{"formula": "orthorhombic AlCa5", "sg": "#62", "xc": "r2SCAN", "V_zz(Al) [×10²¹ V/m²]": 0.87, "quadrupole asymmetry parameter for aluminum": 0.84, "absolute value of eQV_zz/h at the aluminum nucleus [MHz]": 3.09, "highest nuclear quadrupole resonance frequency of aluminum [MHz]": 0.839}
{"formula": "tetragonal Pt3SiTh", "sg": "#107", "xc": "r2SCAN", "V_zz(Th) [×10²¹ V/m²]": 3.74, "absolute value of eQV_zz/h at the thorium nucleus [MHz]": 281, "highest nuclear quadrupole resonance frequency of thorium [MHz]": 84.3}
{"formula": "orthorhombic HoPt2Si", "sg": "#62", "xc": "r2SCAN", "V_zz(Pt) [×10²¹ V/m²]": -16.9, "quadrupole asymmetry parameter for platinum": 0.41, "quadrupole asymmetry parameter for silicon": 0.29}
{"formula": "NbCo2Ir", "sg": "Cmcm", "xc": "r2SCAN", "V_zz(Ir) [×10²¹ V/m²]": -9.81, "quadrupole asymmetry parameter for iridium": 0.32, "absolute value of eQV_zz/h at the iridium nucleus [MHz]": 194, "highest nuclear quadrupole resonance frequency of iridium [MHz]": 98.5}
{"formula": "tetragonal Au2Sc", "sg": "#139", "xc": "r2SCAN", "V_zz(Au) [×10²¹ V/m²]": -16.4, "quadrupole asymmetry parameter for gold": 0.00}
{"formula": "Ba3Pt2Au4", "sg": "C2/m", "xc": "r2SCAN", "V_zz(Pt) [×10²¹ V/m²]": 22.3, "quadrupole asymmetry parameter for platinum": 0.11}
{"formula": "cubic AgCa12Zn6", "sg": "#204", "xc": "r2SCAN", "V_zz(Ca) [×10²¹ V/m²]": 1.38, "quadrupole asymmetry parameter for calcium": 0.77, "absolute value of eQV_zz/h at the calcium nucleus [MHz]": 1.36, "highest nuclear quadrupole resonance frequency of calcium [MHz]": 0.274, "V_zz(Zn) [×10²¹ V/m²]": 3.15}
{"formula": "NdPt2B", "sg": "P6222", "xc": "r2SCAN", "V_zz(Pt) [×10²¹ V/m²]": 21.5, "quadrupole asymmetry parameter for platinum": 0.55}
{"formula": "orthorhombic IrLa2Mg4Rh", "sg": "#38", "xc": "r2SCAN", "V_zz(Ir) [×10²¹ V/m²]": 27.4, "quadrupole asymmetry parameter for iridium": 0.85, "absolute value of eQV_zz/h at the iridium nucleus [MHz]": 540, "highest nuclear quadrupole resonance frequency of iridium [MHz]": 301}
{"formula": "Y5Rh2Au", "sg": "I4/mcm", "xc": "r2SCAN", "V_zz(Rh) [×10²¹ V/m²]": -7.15, "quadrupole asymmetry parameter for rhodium": 0.19, "V_zz(Au) [×10²¹ V/m²]": -0.40, "quadrupole asymmetry parameter for gold": 0.00, "absolute value of eQV_zz/h at the gold nucleus [MHz]": 5.36, "highest nuclear quadrupole resonance frequency of gold [MHz]": 2.68}
{"formula": "hexagonal Ir3La2Ru", "sg": "#194", "xc": "r2SCAN", "V_zz(Ru) [×10²¹ V/m²]": -4.70}
{"formula": "Ag2Au2In", "sg": "C2/c", "xc": "r2SCAN", "V_zz(Au) [×10²¹ V/m²]": -4.97, "quadrupole asymmetry parameter for gold": 0.95, "absolute value of eQV_zz/h at the gold nucleus [MHz]": 65.8, "highest nuclear quadrupole resonance frequency of gold [MHz]": 37.5}
{"formula": "monoclinic Fr2HgPo2", "sg": "#12", "xc": "r2SCAN+rVV10", "V_zz(Hg) [×10²¹ V/m²]": -62.4, "quadrupole asymmetry parameter for mercury": 0.02, "absolute value of eQV_zz/h at the mercury nucleus [MHz]": 584, "highest nuclear quadrupole resonance frequency of mercury [MHz]": 292}
{"formula": "tetragonal Al2PtRu", "sg": "#123", "xc": "r2SCAN", "V_zz(Ru) [×10²¹ V/m²]": 0.83, "absolute value of eQV_zz/h at the ruthenium nucleus [MHz]": 9.26, "highest nuclear quadrupole resonance frequency of ruthenium [MHz]": 2.78, "V_zz(Pt) [×10²¹ V/m²]": 21.5, "quadrupole asymmetry parameter for platinum": 0.00}
{"formula": "monoclinic AuCu2F6", "sg": "#15", "xc": "r2SCAN+U", "V_zz(Au) [×10²¹ V/m²]": -13.1, "quadrupole asymmetry parameter for gold": 0.13}
{"formula": "orthorhombic CsO6OsPa", "sg": "#74", "xc": "r2SCAN", "V_zz(Os) [×10²¹ V/m²]": -17.3, "quadrupole asymmetry parameter for osmium": 0.35, "absolute value of eQV_zz/h at the osmium nucleus [MHz]": 359, "highest nuclear quadrupole resonance frequency of osmium [MHz]": 183}